Simulation summary

| crystal | system | theory | result |
|---|---|---|---|
| δ-titanium nitride | uniaxially strained by -3.6% along [110] | MEAM (force field) | total energy per atom referenced to zero strain 20.64 meV atom⁻¹; uniaxial tensile stress (negative in compression) -19.71 GPa |
| hcp titanium | -1.2% (0001) biaxial strain | spline MEAM (force field) | total energy per atom referenced to zero strain 3.477 meV atom⁻¹; mean in-plane stress (negative in compression) -2.730 GPa |